DFT results

1. Rb2TaBr6 (Fm-3m): r2SCAN+rVV10 stiffness coefficient c11 19.8 GPa, stiffness coefficient c12 16.7 GPa, stiffness coefficient c44 12.4 GPa